We ran MACE-MPA-0+D3(BJ) (machine-learned potential) on As at a substitutional site (As(Se)) in trigonal selenium (1 of 27 replaced) and found that its ΔE_sub is -0.10 eV.